Simulation summary

Compound, Functional, r(W–N) of the reacting bond in the first reactant [angstrom], Mayer's bond order for the reacting tungsten-nitrogen bond in the first-listed reactant, First reactant's Hirshfeld charge on tungsten [e], d(Si–Si) of the reacting bond in the second reactant [angstrom], Si–Si Mayer BO (reacting bond of reactant 2), Hirshfeld charge q(Si) at the reaction centre of the second reactant [e]
gas-phase silylation W((CH3)3CN)2(N(CH3)2)2 + Si2H6 → W((CH3)3CN)2(N(CH3)2)(SiH3) + SiH3N(CH3)2, ωB97X-D3(BJ), 1.97, 1.06, 0.65, 2.33, 0.95, 0.2